Calculated properties

non-crystalline Si₃N₄ with 4.3 surface NH₂ and 4.3 surface NH per square nanometer, Mo(CO)6 adsorbed on a full inhibitor layer of benzotriazole (bound by benzotriazole + NH2* → C6H4N3* + NH3; 3.4 per nm²), less one molecule per cell,, 1.16 nm² cell; transition-state theory on HSE06-D3(BJ)//r²SCAN+rVV10 (remark: not checked against measurements; one patch of a glass that a learned potential made; the slab has a lower form; with estimated vibrations); molecular desorption activation energy from the local Arrhenius slope at 250 °C 0.63 eV; log10 of the first-order rate constant for molecular desorption in s⁻¹ at 150 °C 8.9; log10 of the first-order rate constant for molecular desorption in s⁻¹ at 250 °C 10.3; log10 of the first-order rate constant for molecular desorption in s⁻¹ at 350 °C 11.3
a-SiO₂ with an OH site density of 4.1 sites/nm², RuO4 adsorbed on a full inhibitor layer of 1,2,4-triazole (bound by triazole + OH* → C2H2N3* + H2O; 3.4 per nm²), less one molecule per cell,, 1.45 nm² cell; transition-state theory on optB88-vdW//r²SCAN+rVV10 (remark: not checked against measurements; one patch of a glass that a learned potential made; the slab has a lower form; with estimated vibrations); molecular desorption activation energy from the local Arrhenius slope at 250 °C 0.46 eV; log10 of the first-order rate constant for molecular desorption in s⁻¹ at 150 °C 9.9; log10 of the first-order rate constant for molecular desorption in s⁻¹ at 250 °C 11.0; log10 of the first-order rate constant for molecular desorption in s⁻¹ at 350 °C 11.7
bare W(110), bis(tert-butylimido)bis(dimethylamido)molybdenum adsorbed on a full inhibitor layer of trimethoxy(propyl)silane (bound by Si(nPr)(OMe)3 → SiC5H13O2* + CH2O* + ½ H2; 2.0 per nm²), 1.48 nm² cell; transition-state theory on optB88-vdW//r²SCAN+rVV10 (remark: not checked against measurements; with estimated vibrations); molecular desorption activation energy from the local Arrhenius slope at 250 °C 1.06 eV; log10 of the first-order rate constant for molecular desorption in s⁻¹ at 150 °C 7.1; log10 of the first-order rate constant for molecular desorption in s⁻¹ at 250 °C 9.5; log10 of the first-order rate constant for molecular desorption in s⁻¹ at 350 °C 11.2
bare (110) face of molybdenum, MoCl5 adsorbed on a full inhibitor layer of CF3COOH (bound by CF3COOH → C2OF3* + O* + ½ H2; 3.9 per nm²), less one molecule per cell,, 1.54 nm² cell; transition-state theory on optB88-vdW//r²SCAN+rVV10 (remark: not checked against measurements; the inhibitors move aside, over an unknown barrier; with estimated vibrations); molecular desorption activation energy from the local Arrhenius slope at 400 °C 1.64 eV; log10 of the first-order rate constant for molecular desorption in s⁻¹ at 250 °C 2.2; log10 of the first-order rate constant for molecular desorption in s⁻¹ at 400 °C 5.8; log10 of the first-order rate constant for molecular desorption in s⁻¹ at 550 °C 8.0